Se4 V1 Zr1 (No. 10) by r2SCAN (remark: the magnetic order is undecided) => largest atomic moment 1.38 μB, magnetisation 0.09 T, size of the spin polarisation at Fermi level 57 %, lead of parallel spins over the best other order 2 meV per magnetic atom